Computed values

According to PET-OMAD-S (machine-learned potential), a Sn_As center in ordered GaP0.5As0.25Sb0.25 (Pm) (1 in 4) has a substitutional energy of 1.34 eV.

At the vdW-DF-cx level, a 2D slab of CuNb2Se6 (C2/m) (2 layers) shows a calculated bandgap energy of 0.00 eV.

According to DFT (r2SCAN), a Se_I center in CaMn2I6 (P-31m) (1 in 18) (remark: doubtful: it includes the strain energy of another functional's geometry) has a substitutional energy of 1.41 eV.

According to DFT (PBEsol), a Li_Zn center in PdCuZnAl (P4mm) (1 in 8) has an electronic DOS in a window of about ±0.4 eV centered on the Fermi energy of 0.279 states/eV per atom.

At the PET-OMat-S (machine-learned potential) level, a Cl_Se center in rock-salt MgSe (Fm-3m) (1 in 27) shows a substitutional energy of -0.27 eV.

According to rev-vdW-DF2, a Se_Sn[0] center (next to 4 Se and 2 Te) in Sn3TeSe3 (P2_1/m) (28-atom cell) has an electronic DOS in a window of about ±0.4 eV centered on the Fermi energy of 0.409 states/eV per atom.

At the rev-vdW-DF2 level, the (100) surface of Rb2AgPS4 (P-1) (11.5 Å film) shows a valence band maximum below the vacuum level of 4.29 eV.

At the DFT (PBEsol) level, an Y_i[0] center in Y4InS2 (P2_1/m) (28-atom cell) shows an electronic DOS in a window of about ±0.4 eV centered on the Fermi energy of 0.646 states/eV per atom.

At the DFT (PBEsol) level, TaMo10(110) (C2/m) (8.3 Å film) shows a calculated bandgap energy of 0.00 eV.

At the DFT (r2SCAN) level, TiMnRuAl(110) (F-43m) (6.3 Å film) (remark: doubtful) shows an E_vac − E_F of 4.65 eV.

According to DFT (r2SCAN), Cu3Au-type PtNi3(311) (4.3 Å film) has a surface energy of 2.26 J m⁻².

According to optPBE-vdW, TiNbZnSn (Pmmm) has an electronic DOS in a window of about ±0.4 eV centered on the Fermi energy of 0.542 states/eV per atom.